DFT results

Calculations on cubic perovskite potassium magnesium fluoride with DFT-PBEsol yield a calculated direct band gap of 7.428 eV. In experiments on unstrained InGaZnO4 (R-3m), the band gap is 3.5 eV (single crystal). Calculations on IGZO (InGaZnO4) [R3m, #160] (ε_[11-20] = -3%, uniaxial) with PBE+D3(BJ) yield a calculated direct band gap of 1.281 eV.